Calculated properties

Calculations on GaLuO3 [Cmcm] with TASK yield a mean electron effective mass of 0.38 m_e.
Calculations on CaSnO3 [R-3] (+0.75% shear strain between [0001] and [1-100]) with DFT-r2SCAN yield a mean electron effective mass of 0.38 m_e.
Calculations on GePb3S2SeTe [I4mm, tetragonal] with DFT-PBEsol (remark: doubtful: the gap is so narrow that the bands may be inverted) yield a mean electron effective mass of 0.26 m_e.
Calculations on wurtzite AsGa (-3% (11-20) biaxial strain) with TASK yield a mean electron effective mass of 0.16 m_e. Measurements on AsGa (phase not stated) find an electron mass of 0.07 m_e (2.5e+18 carriers per cm³, 4.2 K, Shubnikov-de Haas effect).
Calculations on CdO2S12Si4Sr4Zn [P-4, tetragonal] with DFT-r2SCAN yield a mean electron effective mass of 0.40 m_e.
With DFT-PBEsol, we obtain for Ca2Cu2LaSe6Y [Pm, monoclinic] a mean electron effective mass of 0.48 m_e.
Calculations on ClCs2F5NaSb [I4mm, tetragonal] with DFT-PBEsol (remark: doubtful) yield a mean electron effective mass of 3.83 m_e.
With rSCAN, we obtain for GeO5Sr3 [P-43m, cubic] a mean electron effective mass of 0.40 m_e.